First-principles data

crystal; symmetry; method; remark; me* [m₀]
Al4AsP3O16; I-4; LDA; -; 0.85
K2NaLiTa4O12; Amm2; PBE; doubtful; 0.46
SnGe2SiO8; Pm; PBE; -; 0.24
SnCs2BrClI4; I4mm; PBEsol; doubtful: the gap is so narrow that the bands may be inverted; 0.25
CdZnGeSiO6; R3; r2SCAN; -; 0.28
KCs3P2O6F2; Pmn21; r2SCAN; -; 0.46
InGaAl4P4As2; C2; SCAN; doubtful; 0.37
HgCd2Mg2Te2Se3; P1; r2SCAN; -; 0.14
Mo2W2S2Te5Se; Pm; PBE+D3(BJ); -; 0.45
Ga3AlLi4C4; P-43m; r²SCAN+D3(BJ); -; 0.34
Hf5GeN8; R-3m; PBE; -; 0.25
In2K5Cs7As6; Pm; r²SCAN+D3(BJ)-ATM; -; 0.24